Task: estimate the r²SCAN result for Cu4HfRh4Zn4Zr3 (space group I222).
Answer: average distance from Zr to its 12 nearest neighbors 2.778 Å

Q: What does r²SCAN give for HfZr4Al (space group Amm2)?
A: The average distance from Zr to its 12 nearest neighbors is 3.150 Å.

Q: What does r²SCAN give for Zr4Zn2In5 (space group P2/m)?
A: The average distance from Zr to its 12 nearest neighbors is 3.088 Å.

Task: estimate the r²SCAN result for Zr2Ta3Si4 (space group P21/c).
Answer: average distance from Zr to its 12 nearest neighbors 3.019 Å